Calculated properties

Q: What does r2SCAN on r2SCAN+rVV10 geometries give for a surface O atom (bonded to H and Zn, and to Ga of the adsorbate; donating an H bond to O; 0.4 Å above the adsorbate-free surface's top heavy atom) beside the adsorbed product of the step O-H* + GaMe3 → O-GaMe2* + CH4 on hydroxylated wurtzite ZnO(0001) (5.6 bridging OH/nm²) (θ = 0.92 nm⁻²) (remark: the slab has an unscreened polarization field; the product may have lower forms)?
A: The ground-state Bader charge of O is -1.31 e and the QTAIM charge of O in the presence of the core hole, including the hole's charge is -1.02 e.

Task: estimate the DD-r2SCAN result for Mn substituting for Hf in ordered Hf0.5Zr0.5O2 in Pc (alloy with ordered site occupancies, energetically preferred defect structure taken separately for each charge) (remark: not checked against measurements).
Answer: Ω_rel at q = 0 -3.3 Å3

Q: What does rev-vdW-DF2 give for the reaction WCp2* + O* → W(Cp)* + cyclo[CH(O)CHCHCHCH]* on W(110) (remark: the saddle is only one stage's, and another may be higher; DFT didn't follow the whole path)?
A: The W–C distance in the transition state, breaking bond is 2.31 Å, the d(C–O) at the transition state for the incipient bond is 1.65 Å, the ν‡ (magnitude of the imaginary frequency, fixed slab) is 209 cm⁻¹, the transition-state net Bader charge of the adsorbate is -1.69 e and the ZPE correction to the forward barrier is 0.06 eV.

Q: What does r2SCAN+rVV10 give for Ag-for-B substitution in a suspended h-BN monolayer (remark: depends on the cell's size; not checked against measurements)?
A: The formation energy when neutral (from fcc Ag and α-B) is 9.39 eV.

Q: What does r2SCAN+rVV10 give for wurtzite Al0.83Sc0.17N with 8.33% Y on the cation sublattice (fully relaxed Al36Sc8Y4N48 supercell, one special quasi-random structure)?
A: The mean Born effective charge of aluminum at right angles to the c axis is 2.61 e, the mean Born effective charge of aluminum parallel to the c axis is 2.72 e, the mean Born effective charge of yttrium at right angles to the c axis is 3.09 e, the mean Born effective charge of yttrium parallel to the c axis is 3.36 e, the mean Born effective charge of scandium at right angles to the c axis is 3.01 e and the mean Born effective charge of scandium parallel to the c axis is 3.29 e.

Q: What does LAK on r2SCAN geometries give for a Zn atom (bonded to 4 O; 3.02 Å from the defect) at an O vacancy holding two H (charge 0; as two H on metals; the missing O was bonded to 2 In and 2 Zn; nearest metals In at 2.2 Å, In at 2.2 Å, Zn at 2.6 Å, Zn at 3.1 Å and In at 3.7 Å) in In-Ga-Zn oxide (amorphous, 2:1:2 metal atomic ratio) (remark: such values missed their lab check; a learned potential made the glass)?
A: The zinc-67 quadrupolar coupling C_Q is -22.6 MHz.

Task: estimate the r2SCAN+rVV10 result for a shorted capacitor of wurtzite Al0.67Sc0.33N (0001) between Al(111) electrodes (8 cation planes thick, ordered alloy with zigzag chains of the rarer cation, fcc Al strained to fit the film, abrupt single-domain model, with 1/3 N removed and 1/3 O added for each outermost cation at its top interface, polarized away from the top interface, at the interface that the polarization points toward) (remark: not checked against measurements).
Answer: areal number density of aluminum–aluminum contacts between film and electrode 3.6 per nm², shortest Al(film)–Al(electrode) distance 2.73 Å, average Al(film)–Al(electrode) contact distance 2.73 Å, areal number density of film Sc to electrode Al contacts 10.9 per nm², minimum d(Sc–Al) across the interface (film Sc, electrode Al) 3.05 Å and mean contact distance d(Sc_film–Al_electrode) 3.13 Å

Task: estimate the rev-vdW-DF2 result for HfNCl3 adsorbed on Hf/N-terminated HfN(100) (remark: this method missed its lab check).
Answer: reaction energy to form it from solid hafnium and gaseous HCl, NH3 and H2 -8.29 eV

Q: What does DFT (r2SCAN) give for the Σ3 (110) twist grain boundary in diamond-cubic Ge (remark: from thin grains and few k-points, so it can be tenths of an eV off)?
A: The E_HOMO − E_VBM,bulk is -0.08 eV and the lowest unoccupied level measured from the bulk CBM is -0.08 eV.

Task: estimate the transition-state theory on HSE06-D3(BJ)//r2SCAN+rVV10 result for the reaction O-H* + Hf(MeCp)2Me2 → O-Hf(MeCp)2Me* + CH4 (Hf(MeCp)2Me2 = dimethylbis(methylcyclopentadienyl)hafnium) on amorphous SiO2 with 4.1 OH per nm² (1.45 nm² cell, gas at 10 Pa) (remark: r2SCAN+rVV10 missed its lab check on sticking probabilities; one patch of a glass that a learned potential made; the slab has a lower form).
Answer: Arrhenius activation energy of the surface reaction starting from the adsorbed state at 250 °C 0.57 eV, log10 of the forward rate constant from the adsorbed state (s⁻¹) at 250 °C 5.7, log10 of the reverse rate constant in s⁻¹ at 250 °C -10.5 and log10 of the reaction probability at 250 °C -1.1

Task: estimate the LAK result for α-Nb2C in Pnma (relaxed using the r2SCAN functional, b the shortest axis and a the longest).
Answer: Sharvin conductance per unit area through the (001) plane 0.224 ×10¹⁵ S/m², Sharvin conductance per unit area through the (100) plane 0.183 ×10¹⁵ S/m², Sharvin conductance per unit area through the (010) plane 0.183 ×10¹⁵ S/m², Sharvin conductance per unit area through the (110) plane 0.184 ×10¹⁵ S/m², Sharvin conductance per unit area through the (101) plane 0.219 ×10¹⁵ S/m² and Sharvin conductance per unit area through the (011) plane 0.196 ×10¹⁵ S/m²

Q: What does LAK on r2SCAN geometries give for an O atom (bonded to 1 In and 2 Ga; 3.15 Å from the defect) at an O vacancy (charge 0; the missing O was bonded to 1 In and 2 Ga; nearest metals Ga at 1.5 Å, Ga at 1.7 Å, In at 2.4 Å, In at 3.2 Å and Ga at 3.6 Å) in amorphous InGaZnO4 (cooled at 3 K/ps) (remark: such values missed their lab check; a learned potential made the glass)?
A: The oxygen-17 quadrupolar coupling C_Q is 5.84 MHz.

Task: estimate the r2SCAN+rVV10 result for a freestanding (110)-oriented monoclinic ZrO2 (P21/c) thin film with a thickness of 8 cation layers (each face losing 3 O per 39 Å² and gaining 2 F for every O lost) (remark: not checked against measurements; the k-mesh can miss a band edge).
Answer: EA (bulk band edge, mean of both faces) 5.57 eV

Q: What does ωB97M-V//r2SCAN+rVV10 give for the etch reaction LaCl3(s) + Hhfac(g) → LaCl2(hfac)(g) + HCl(g) of LaCl3 bulk in P63/m (remark: only r2SCAN+rVV10 has a lab check's verdict)?
A: The overall reaction energy per atom removed is 3.13 eV.

Q: What does B3LYP-D4/C-PCM give for the third intermediate in the aqueous cleavage of the Si-O bond of SiF3-OSi(NH2)3 (a cluster model of silicon oxynitride) by water (3 further explicit waters, in pure water, associative path; at this point: adduct)?
A: The Si–O distance to the leaving group is 1.892 Å.

Q: What does hybrid DFT (HSE06) give for Sn on C's site in C in Fd-3m (in its lowest form at each charge)?
A: The hydrostatic strain-induced shift in formation energy for charge state q = 0 at ΔV/V = -1.5% is 736 meV, the hydrostatic strain-induced shift in formation energy for charge state q = 0 at ΔV/V = +1.5% is -719 meV, the formation energy at -2% (001) biaxial strain relative to the unstrained crystal, q = 0 is 1740 meV, the formation energy at +2% (001) biaxial strain relative to the unstrained crystal, q = 0 is -1674 meV, the ΔEf (q = 0) at -1% strain under uniaxial stress along [110] is 424 meV and the ΔEf (q = 0) at +1% strain under uniaxial stress along [110] is -421 meV.

Q: What does harmonic transition-state theory on r2SCAN+rVV10//rev-vdW-DF2 give for the elementary step MoOBr* + * → MoBr* + O* on Mo(111) (remark: the same calculation in rev-vdW-DF2 missed its lab check on barriers)?
A: The log₁₀ of the forward rate constant kf (s⁻¹) at 200 °C is 4.2, the log₁₀ of the forward rate constant kf (s⁻¹) at 300 °C is 5.7, the log₁₀ of the forward rate constant kf (s⁻¹) at 400 °C is 6.8 and the log₁₀(k_−1/s⁻¹), reverse step, per site with θ = 1 for each reacting adsorbate, T = 300 °C is 6.6.

Task: estimate the rev-vdW-DF2 result for MgCp2 adsorbed on bare θ-TaN(0001), ending in Ta (coverage 1.12 per nm², reacted: split into MgC10H8 (on Ta) and 2 × H (on Ta), 5 Mg-C and 2 C-H bonds opened) (remark: the same calculation in r2SCAN+rVV10 missed its lab check; the surface is metastable, as it has a lower form; other products may be lower).
Answer: reactive adsorption energy from the gas (negative if exothermic) -6.21 eV

Q: What does rev-vdW-DF2 give for AlHF adsorbed on the Ir (111) facet (remark: a bond is so stretched that an adsorbate may be little more than its pieces)?
A: The minimum adsorbate–surface Al–Ir distance is 2.48 Å, the minimum adsorbate–surface H–Ir distance is 1.62 Å and the aluminum–fluorine bond length in the adsorbate is 1.65 Å.

Task: estimate the ωB97M-V//ωB97X-D3(BJ) result for the gas-phase dissociative electron attachment e⁻ + MoF5Cl → MoF4Cl⁻ + F (remark: not checked against measurements).
Answer: thermochemical threshold at 0 K -0.50 eV

Q: What does CCSD(T)//ωB97X-D3(BJ) give for the gas-phase reaction MoO2Cl2 + N2H4 → MoO2(NH2NH)Cl + HCl (remark: the same calculation in ωB97M-V missed its lab check on activation energies; its basis overbinds saddles with such heavy atoms, so the barrier is probably too low)?
A: The ΔH‡(298 K) relative to separated reactants on the singlet surface is 15.6 kJ/mol.

Task: estimate the DD-r2SCAN result for Ru on Al's site in alpha-Al2O3 in R-3c (in its lowest form at each charge) (remark: not checked against measurements).
Answer: relaxation volume at charge -1, Fermi level at the top of the valence band 8.1 Å3, relaxation volume in charge state -1 with the Fermi level at the conduction band minimum 0.0 Å3, sensitivity of the defect formation energy to biaxial tensile strain in the (001) plane, charge state -1, electron chemical potential at the VBM -302 meV/% and rate of change of formation energy with axial tensile strain, stress applied along [100] only, charge -1, electron chemical potential at the valence band maximum -106 meV/%

Q: What does ωB97X-D3(BJ) give for the gas-phase oxidative-addition TS for MoCl4 + H2O → MoH(OH)Cl4 (S = 1 pathway)?
A: The breaking O–H bond length is 2.08 Å, the Mayer bond order of the breaking O–H bond is 0.04, the Mo···O separation in the nascent bond is 2.12 Å, the forming-bond Mo-O Mayer BO is 0.53, the Mo···H separation in the nascent bond is 1.65 Å and the forming-bond Mo-H Mayer BO is 0.86.

Q: What does CCSD(T)//ωB97X-D3(BJ) give for dissociative electron attachment to gas-phase CHFCl yielding CFCl⁻ + H (remark: not checked against measurements)?
A: The thermochemical threshold at 0 K is 2.17 eV.